Simulation summary

crystal & symmetry & system & theory & remark & result \\
\hline
CoSmGe & Pnma & (100) surface plane, 3.6 Å thin film & DFT-PBEsol & doubtful & avg. NN distance r_NN 2.366 Å; film thickness (nucleus to nucleus) 2.287 Å; min. internuclear distance 2.330 Å \\
CdCoC2O6 & R-3 & - & AK13 & - & highest spin magnetic moment among all atomic sites 2.719 μB \\
TaNb3O10 & Pm & - & DFT-r2SCAN & - & average volume per atom 17.2 Å^3/atom \\
PbSn4S5 & I4 & (100) surface, 4.6 Å film & DFT-PBEsol & - & electron affinity (EA) 4.22 eV \\